According to PBE0-D3(BJ), gaseous PbEt2 has a r(Pb-C) between the central atom and the ligand of 2.288 Å, an intrinsic atomic orbital charge on the central Pb of 0.58 e and an atoms-in-molecules (AIM) charge of the central Pb atom of 0.75 e.

According to r2SCAN+rVV10, an F atom (bonded to Hf) of intact adsorbed HfF4 on hydroxyl-covered (0001) face of alpha-Al2O3 bearing 15.3 bridged OH groups per square nanometre (adsorbate coverage of 0.73 per nm²) has a F–Hf bond length of 1.91 Å and a height above the topmost non-hydrogen atom of the adsorbate-free surface of 3.8 Å.

According to r2SCAN+rVV10, a rearranged hydroxyl-terminated (OH) hexagonal La2O3(0001) slab in which F atoms replace 5.0 OH groups per nm² (1.20 nm² surface cell) (remark: from a provisional projection) has a mean ICOHP per F-La bond, added F with 3 La neighbors of -2.70 eV and a mean ICOBI per F–La bond, added F with 3 La neighbours of 0.30.

According to r²SCAN, interstitial O in amorphous In-Ga oxide (In:Ga = 1:1) (at a site where it rests at charge 0 as a peroxide ion, with O bonded to Ga at 1.93 Å, and O bonded to Ga at 1.87 Å, Ga at 1.91 Å) (remark: a learned potential made the glass; not checked against measurements, and a related check on crystals missed; one site in one model) has a charge-state transition level (0/−2) referenced to the VBM of 0.70 eV.

At the ωB97M-V/SMD//B3LYP-D4 with 12 explicit outer waters and a learned potential's vibrations level, the aqueous conversion of [InI(H2O)5]²⁺ (octahedral, singlet) to [InI(H2O)6]²⁺ (pentagonal bipyramidal, singlet) (water gained or lost referenced to the liquid) (remark: not checked against measurements; unsure by about 10 kJ/mol) shows a standard free energy change ΔG° at 25 °C of 12.0 kJ mol⁻¹.

According to HSE06, F on Se's site in free-standing monolayer 1T-SnSe2 (remark: depends on the cell's size; a lower bound, as the guest's own compounds aren't counted; not checked against measurements) has a neutral-state formation energy, Sn-rich, relative to F2 gas for F of -2.77 eV and a neutral-state formation energy, Se-rich, relative to F2 gas for F of -2.17 eV.

At the ωB97X-D3(BJ) level, the precursor complex in the gas-phase ligand metathesis of TaI5 with AlH(CH3)2 giving TaHI4 and Al(CH3)2I (singlet state) shows a Ta–I separation for the bond that undergoes scission in the reaction of 2.73 Å, a MBO(Ta–I) for the bond broken during the reaction of 0.95, an Al–H separation for the bond that undergoes scission in the reaction of 1.60 Å, a MBO(Al–H) for the bond broken during the reaction of 0.89, a r(Ta–H) for the bond made in the reaction of 3.62 Å and a MBO of the Ta–H bond that forms in the reaction of 0.04.

According to ωB97M-V//r2SCAN+rVV10, the reaction Ga(C2H5)3(g) + H* → Ga(C2H5)2* + C2H6(g) (exchange with a surface group; the molecule's C atom bonds to the surface group's H atom, and the rest of the molecule stays on the surface) at a surface N atom on H-covered AlN(000-1) surface (0.75 ML H coverage, 1.00 nm² surface cell) (remark: not checked against measurements) has an adsorption energy before reaction, E(adsorbed) − E(separated) of -1.90 eV, an energy of reaction between isolated reactants and isolated products of -1.19 eV, an E(adsorbed products) − E(separated reactants), before desorption of -1.54 eV and a desorption energy of the gas-phase product of 0.34 eV.